First-principles data

- GaN, Ru_{Ga}, charge +2, spin 1/2, about Cs symmetry, nucleus: Ga with 4 N at 1.92 to 2.05 Å, 3.24 Å from the atom with the most spin, mean of 2 alike: HSE06 CQ(⁶⁹Ga) 32.4 MHz, η_EFG 0.11, Voronoi atomic spin population ρ 0.011 electrons, spin-up minus spin-down s occupation in the atom's PAW sphere 0.002 electrons, Np↑ − Np↓ in the atom's PAW sphere 0.010 electrons, integrated d spin density inside the atomic PAW sphere 0.002 electrons